DFT results

Within rVV10, CB4Cl6O in R3m (+1.5% shear strain between [0001] and [11-20]) (remark: doubtful: the result may have an error that comes from the set-up or the analysis) is found to have a direction-averaged hole mass mh (harmonic mean) of 5.546 mₑ.

Y2Sc2InN5 in C2/m was studied in DFT-PBEsol, where its direction-averaged hole mass mh (harmonic mean) equals 0.488 mₑ, its median optical excitation energy equals 4.689 eV and its total energy with respect to the Imm2-ordered phase equals -6.318 meV per atom.